Computed values

Q: What does PBEsol give for Ba2YO3F in P4/nmm?
A: The mean electron mass is 0.70 m_e.

Q: What does r2SCAN give for LaLu3S4F4 in Imm2?
A: The mean electron mass is 0.43 m_e.